DFT results

r²SCAN+rVV10 predicts that an antiparallel bilayer of WSi2N4 on MoSi2N4 with its upper layer shifted 1/6 of the cell's long diagonal from AbBcBbA AcCbCcA stacking (sites lettered from the bottom, anions in capitals, strained to a common lattice, AbBcBbA BaAcAaB is at 1/3) (remark: not checked against measurements) has an energy relative to AbBcBbA BaAcAaB stacking of 52.40 meV per unit cell, an interlayer distance between facing atomic planes of 3.225 Å and an electrostatic potential jump from the vacuum below to the vacuum above of 1.3 mV.

r²SCAN+rVV10 gives the reaction N2H4(g) → N2H3* + H* (dissociative adsorption; N2H3 goes to the Al rest atom and H to the Al adatom) at an adatom and the nearest rest atom (bare Al and bare Al) on AlN(0001)-(2×2)-Al_ad, clean surface (1.00 nm² cell) (remark: not checked against measurements) a precursor-state adsorption energy before reaction (negative = bound) of -2.08 eV and a reaction energy ΔE, separated reactants → product of -2.58 eV.

RPBE//r²SCAN+rVV10 gives the removal of one surface atom as H2O(g) on fluorinated α-Al₂O₃ (0001) surface with 15.3 bridging F/nm², after uptake of 1.5 HF/nm² (1.37 nm² cell) (remark: not checked against measurements; a rebuilt layer, which a real surface needn't reach; an upper bound) an energy required for removal at the least strongly held site found, any ligands being taken from the surface of 0.50 eV.

r²SCAN+rVV10//rev-vdW-DF2 gives Al(CH₃)₂Cl₂/Al₃Sc(111) with mixed Al/Sc termination (remark: the same calculation in rev-vdW-DF2 missed its lab check; some starts fell apart, so it may be short-lived) an E_f (vs. Al(s), CH₄(g), HCl(g), H₂(g)) of -2.66 eV.

rev-vdW-DF2 predicts that tungsten-for-selenium substitution paired with a neighbouring selenium vacancy within the same selenium sublayer of free-standing 1L 2H-WSe₂ (remark: such values missed their lab check) has a charge-state transition level (−/0) referenced to the VBM of 1.38 eV, a charge-state transition level (−/0) under the CBM of 0.21 eV and a position of the 0/-1 defect transition level relative to E_vac of -3.93 eV.

HSE06+rVV10 on r²SCAN+rVV10 geometries gives a single Cu adatom on freestanding graphene with a divacancy passivated by 4 H atoms, one per edge atom (remark: the same calculation in r2SCAN+rVV10 missed its lab check) a binding energy at the most stable site, relative to the free atom (positive = bound) of 0.63 eV, a penetration transition-state energy vs. free atom of 0.59 eV, an energy change from an adatom on the pristine sheet to the most stable site of -0.37 eV and a transition-state energy of through-layer migration, adatom on the pristine layer as reference of 0.85 eV.

ωB97M-V//ωB97X-D3(BJ) gives the gas-phase dissociative ionization e⁻ + NEt → H2CN + CH3⁺ + 2 e⁻ (parent molecule: ethylnitrene) (remark: not checked against measurements) a reaction threshold energy from thermochemistry at 0 K of 10.70 eV.

RPBE on rescaled r²SCAN geometries gives one B atom captured by the Ti monovacancy in titanium monoaluminide [P4/mmm] (B next to 4 Ti and 8 Al, including the vacancy's formation, B taken from B2H6 with release of H2, removed Ti referred to the pure element) (remark: not checked against measurements; run without spin, though r2SCAN would give the crystal moments) a solution energy E_sol excluding zero-point energy of 1.88 eV.

PBEsol ΔSCF on r²SCAN+rVV10 geometries gives a surface Si atom (bonded to 4 Ni and Si, and to F of the adsorbate; 0.1 Å above the adsorbate-free surface's top heavy atom; one of 3 alike) beside reacted ClF3 (split into Cl (on Si) and 3 × F (on Si)) on clean NiSi(010) surface (indexed in Pnma with b as the shortest axis) (coverage 0.89 per nm²) (remark: its lab check passed, but had no case like this; the thin slab distorts; the surface is metastable, as it has a lower form; other products may be lower) a Si 2p3/2 binding energy (referenced to the Fermi level, calibrated to one measured line) of 100.09 eV and a Si 2p3/2 BE shift from the substrate signal of 0.32 eV.

r²SCAN+rVV10 predicts that a gain peak (mostly the O-H stretch of weakly hydrogen-bonded OH bonded to Si) in the infrared difference spectrum (after less before, reacting groups only, field normal to the surface, 20 cm-1 line width) of the step O-H* + SiMe2(NMe2)2 → O-SiMe(NMe2)2* + CH4 on OH-terminated α-cristobalite SiO₂(101) with 4.9 single Si-OH groups per nm² (1.6 nm² cell) (remark: not checked against measurements; the product may have lower forms) has an IR band strength gained per cell, quoted for a single line with the same peak height of 10 km/mol.

r²SCAN + transition-state theory with a kT/h prefactor gives normal In-O bond near the interface of a-Al₂O₃ on a-InGaZnO₄ (3.3 Å into the amorphous InGaZnO4 from interface 2, total charge 0, reaction: In-O + HF → In-F + H-O) (remark: one path at one site in one model; more than one step, with one saddle converged; not checked against measurements) a log10 of the backward rate constant in s⁻¹, including ZPE correction, at 125 °C of 3.7 and a log10 of the backward rate constant in s⁻¹, including ZPE correction, at 400 °C of 7.7.

PBEsol (partly with r²SCAN force constants) + T-matrix and Boltzmann transport predicts that the B interstitial in gallium mononitride (charge +3, no free-carrier scattering, 1e20 defects/cm³, 300 K, relaxation-time approximation) (remark: the same calculation in r2SCAN missed its lab check on dopants that give free carriers; the defect's scattering is probably a little low; from a small supercell, whose images affect the defect strongly; rough, as an atom is too loosely held to be harmonic; the force constants are rough) has a 50% accumulation frequency of the lattice thermal conductivity of 3.9 THz and a cutoff phonon mean free path for 50% accumulation of κ_lat of 48 nm.

ωB97M(2) with measured sublimation enthalpies and rev-vdW-DF2's formation energy of the solid predicts that the reaction Co(iPr-dad)2(g) + 2 SiH4(g) → CoSi2(s) + 4 CH3CHCH2(g) + 4 HCN(g) + 6 H2(g) (iPr-dad: 1,4-diisopropyl-1,4-diazabutadiene) (remark: the same calculation in ωB97M-V missed its lab check) has a ΔH_298K for the reaction of 4.84 eV.

a collision-limit estimate on ωB97M(2)//PBE0-D3(BJ) gives the gas-phase reaction SnH3(CF3) → SnH2(CF3) + H (remark: not checked against measurements) a log10 of an upper bound on the high-pressure rate constant in s⁻¹ at 200 °C of -18.2, a log10 of an upper bound on the high-pressure rate constant in s⁻¹ at 300 °C of -12.0 and a log10 of an upper bound on the high-pressure rate constant in s⁻¹ at 400 °C of -7.6.

r²SCAN-D4//ωB97X-D3(BJ) predicts that the gas-phase dissociative electron attachment e⁻ + OPh → Ph + O⁻ (parent molecule: phenoxyl radical) (remark: not checked against measurements) has a reaction threshold energy from thermochemistry at 0 K of 3.98 eV.

ωB97M-V//PBE0-D3(BJ) gives the gas-phase reaction PH2(NMe2) → PH2 + NMe2 (remark: not checked against measurements) a bond dissociation enthalpy (BDE) at 298 K of 280.6 kJ mol⁻¹, a ΔG_rxn at 298 K and 1 bar of 230 kJ mol⁻¹, a ΔG_rxn at 500 K and 1 bar of 196 kJ mol⁻¹ and a ΔG_rxn at 700 K and 1 bar of 162 kJ mol⁻¹.

HSE06 gives an O vacancy near the interface of SiO₂-on-Si(001) (structure model 2) (0.2 Å into the amorphous SiO2 from interface 1, at a site bonded to 2 Si) (remark: one site in one model; one charge is only metastable; this method missed its lab check; includes rebonding) a vertical transition level relative to the Si valence band maximum, q = +1 → 0 of 0.92 eV, an E_relax after vertical transition (+1 → 0) of 2.93 eV and a mass-weighted distortion ΔQ (+1/0) of 13.8 amu^½ Å.

harmonic transition-state theory on RPBE//rev-vdW-DF2 predicts that the reaction MoO(CH3)Cl* → MoOCl* + CH3* on Mo(110) (remark: an earlier saddle may be higher) has a log10(kf/s⁻¹) at 200 °C of 12.1, a log10(kf/s⁻¹) at 300 °C of 12.1, a log10(kf/s⁻¹) at 400 °C of 12.2 and a log₁₀(k_−1/s⁻¹), reverse step, per site with θ = 1 for each reacting adsorbate, T = 300 °C of 6.6.

scalar-relativistic PBE0 gives the isolated neutral Xe–Pb diatomic system (lowest electronic state found, relative to the separate atoms) (remark: not checked against measurements; lacks spin-orbit coupling, which matters here) an interatomic potential at 3.25 Å of -0.074 eV.

rev-vdW-DF2 gives the reaction Ru(EtCp)(dmpd)* → Ru(cyclo[C(CHCH3)CHCHCHCH])(dmpd)* + H* on Ru(10-11) (dmpd: 2,4-dimethylpentadienyl) a dTS(C-H), breaking bond of 1.47 Å, an absolute value of the transition-state imaginary frequency, frozen slab of 761 1/cm, a net atomic Bader charges summed over the adsorbate in the transition state of -0.31 e and a ZPE difference between transition state and initial state of -0.14 eV.

PBE0-D3(BJ) gives the gas-phase reaction Li(OAc) → Li + OAc (remark: not checked against measurements) a bond dissociation enthalpy (BDE) at 298 K of 477.4 kJ mol⁻¹ and a reaction entropy ΔSr (298 K, 1 bar) of 124 J/(mol K).

HSE06 gives isolated germanium adatom on an unsupported 2H-WS₂ monolayer (remark: not checked against measurements) a binding energy of the free neutral atom to the sheet (positive if bound) of 0.77 eV.

HSE06 gives Ga vacancy point defect near the junction of GaN(0001) and Al₀.₅Ga₀.₅N lattice-coherent with it in the plane (6.0 Å into the Al0.5Ga0.5N from interface 2, the N face, (000-1), of GaN against Al0.5Ga0.5N, at a site bonded to 4 N, Fermi level at the VBM of GaN, against α-Ga) (remark: one site in one model; a hybrid's energy for a metal is a doubtful reference; not checked against measurements) a ΔHf (q = 0) of 7.82 eV, a ΔHf (q = -1) of 9.00 eV and a ΔHf (q = -2) of 10.58 eV.

r²SCAN+rVV10 gives a surface Mg atom (bonded to 5 O; 2.2 Å below the adsorbate-free surface's top heavy atom) beside intact adsorbed Si2Cl6 on clean (100) surface of MgO (coverage 0.71 per nm²) (remark: a bond of the surface opens) a distance from Mg to its nearest bonded O neighbour of 2.01 Å and a length of the longest magnesium–oxygen bond of 2.07 Å.

ωB97X-D3(BJ) gives gaseous SnMe3Br⁺ (doublet, cation of: bromotrimethyltin) a net Hirshfeld charge on the Sn atom of 0.65 e, a least positive methyl ligand charge (Hirshfeld) of 0.06 e, a highest Hirshfeld charge on any one methyl ligand of 0.28 e, a net Hirshfeld charge on the Br atom of -0.05 e, a Hirshfeld Nα − Nβ for the Sn atom of 0.14 and a minimum Hirshfeld spin population on a single methyl ligand of 0.04.

r²SCAN-D4/SMD//B3LYP-D4 gives the SiON wet-etch step in which F⁻ cleaves the Si-O bond of the model cluster Si(NH₂)₂(OH)-OSiH₃ in water (3 further explicit waters, etchant at 1 mol/L, associative path) (remark: this method missed its lab check; the change with temperature is unreliable) a log10 of the Eyring rate constant per bond (s⁻¹) at 80 °C and 1 M etchant of 2.8.

LDA gives wurtzite-structure AlN with 41.7% of its cation sites occupied by Sc ((0001) film at 0% biaxial strain, one quasi-random Al28Sc20N48 cell, uniform polarization reversal through the layered hexagonal structure) a spontaneous polarisation along c, taken as half the switched charge of 95.1 μC/cm².

PW6B95-D3(BJ)//ωB97X-D3(BJ) gives the gas-phase reaction Hf(CH3O)(MeCp)2(CH3) + HOSiH2OSiH2OH → Hf(OSiH2OSiH2OH)(CH3O)(MeCp)(CH3) + MeCpH (second reactant: a molecular model of a pair of neighbouring silanols; surface modeled: silica; MeCpH: 1-methylcyclopentadiene) (remark: not checked against measurements; a proton relay through the neighboring OH wasn't searched, and can be far lower) an activation enthalpy at 298 K relative to the separated reactants on the singlet surface of 32.3 kJ mol⁻¹.

transition-state theory on optB88-vdW//r²SCAN+rVV10 predicts that isopropanol adsorbed on amorphous Si3N4 with 4.3 NH2 and 4.3 NH per nm² (1.16 nm² cell, gas at 10 Pa) (remark: not checked against measurements; one patch of a glass that a learned potential made; the slab has a lower form) has a log10 of the equilibrium fractional coverage by the intact molecule at 250 °C, ignoring reactions of -4.3.

r²SCAN + defect scattering theory gives a Si antisite on the Mo site in pentamolybdenum trisilicide [I4/mcm] (the 16k Mo site) (remark: not checked against measurements) a Tr(Δρ0)/(3c) (c → 0) of 40.4 μΩ cm per at.%, a specific residual resistivity along the a axis (dilute limit) of 39.8 μΩ cm per at.% and a dilute-limit defect resistivity per at.% for current along c of 41.8 μΩ cm per at.%.

PBE0-D3(BJ)/SMD//B3LYP-D4 with 12 explicit outer waters predicts that [Cu(OH)(H₂O)₅]⁺ = [Cu(OH)₂(H₂O)₃] + H₂O + H⁺ (aqueous) (remark: the same calculation in ωB97M-V/SMD missed its lab check; the method's mean absolute error on like measurements is 2.2 log units) has an ionisation constant pKa at 25 °C of 7.0.

transition-state theory with Eckart tunneling on r²SCAN-D4//ωB97X-D3(BJ) predicts that the gas-phase ligand exchange HfCl4 + SiH(CH3)3 → HfHCl3 + SiCl(CH3)3 (remark: not checked against measurements) has a base-10 logarithm of the limiting high-pressure rate constant k∞ in cm³ molecule⁻¹ s⁻¹ at 100 °C of -27.9, a base-10 logarithm of the limiting high-pressure rate constant k∞ in cm³ molecule⁻¹ s⁻¹ at 200 °C of -25.1, a base-10 logarithm of the limiting high-pressure rate constant k∞ in cm³ molecule⁻¹ s⁻¹ at 300 °C of -23.3 and a base-10 logarithm of the limiting high-pressure rate constant k∞ in cm³ molecule⁻¹ s⁻¹ at 400 °C of -22.0.